Computed values

With DD-RSH-CAM, we obtain for the Li interstitial in ordered Mg0.75Cd0.25Te (space group #215) (ordered alloy) (remark: the carriers may be the host's own; a lower state may be missing; a further charge may be stable; this method missed its lab check) an only stable charge of 1 e. With r2SCAN with HSE06 band edges, we obtain for an Er substitutional on Al in YAG (YAG) (space group #230) (site 16a, first coordination shell 6 × O, average site–O distance 1.92 Å) an only stable charge of 0.00 e. With r2SCAN with HSE06 band edges, we obtain for Te on Se's site in zinc-blende ZnSe (space group F-43m) an only stable charge of 0.00 e. Calculations on a Be substitutional on Zn in zinc-blende ZnS with DD-RSH-CAM yield an only stable charge of 0.00 e. Calculations on the Pt interstitial in ordered Ga0.5Al0.5Sb (space group #115) (ordered alloy) with DD-RSH-CAM (remark: a lower state may be missing; a further charge may be stable; this method missed its lab check) yield an only stable charge of 0.00 e. Calculations on a Sc substitutional on Dy in C-type dysprosium oxide (site 8a, first coordination shell 6 × O, average site–O distance 2.28 Å) with HSE06 (remark: a further charge may be stable) yield an only stable charge of 0.00 e. Calculations on Ga on Al's site in Al4Sb3As (space group P-43m) (an ordered alloy) with DD-RSH-CAM yield an only stable charge of 0.00 e. Calculations on Y on Bi's site in rhombohedral Bi2Te3 (space group R-3m) with HSE06 (remark: this method missed its lab check) yield an only stable charge of 0.00 e. With DD-RSH-CAM, we obtain for the K interstitial in luzonite Ga0.75Al0.25As (space group #215) (ordered alloy) (remark: the carriers may be the host's own; a lower state may be missing; a further charge may be stable; this method missed its lab check) an only stable charge of 1 e. With HSE06, we obtain for a Fe substitutional on Pb in rock-salt lead selenide (remark: this method missed its lab check) an only stable charge of 0.00 e. Calculations on a Ga substitutional on In in ordered In0.25Al0.75P (space group #215) (ordered alloy) with HSE06 yield an only stable charge of 0.00 e. Calculations on Mn on Cd's site in wurtzite CdS (space group P63mc) with DD-RSH-CAM (remark: this method missed its lab check) yield an only stable charge of 0.00 e. With r2SCAN+rVV10 with HSE06 band edges, we obtain for a Cd substitutional on Zn in sphalerite zinc telluride an only stable charge of 0.00 e. With DD-RSH-CAM, we obtain for a B substitutional on In in ordered In0.5Al0.5P (space group #115) an only stable charge of 0.00 e. With HSE06, we obtain for interstitial Ar in zinc-blende AlP (space group F-43m) (remark: a lower state may be missing; this method missed its lab check) an only stable charge of 0.00 e.